formula; symmetry; functional; average DOS within approximately ±0.4 eV of the Fermi level [states/eV per atom]; spin polarisation near the Fermi level [%]; largest atomic spin magnetic moment [μ_B]
LiSr₃IrO₆; R3̄c; PW91; 0.413; -45.07; 1.062